DFT results

Task: estimate the DFT-PBEsol result for SiGeO4 in I-4 (remark: doubtful: two programs disagree under PBEsol).
Answer: Poisson's ratio (Hill average) 0.176

Task: estimate the DFT (r2SCAN) result for YCo in P6_3/mmc, No. 194 (on the lattice of YRu).
Answer: density of states within about 0.2 eV of the Fermi level 0.531 states/eV per atom, mean Fermi velocity 4.910 10⁵ m/s, spin polarisation near the Fermi level -3.02 % and largest spin moment on one atom 1.396 μB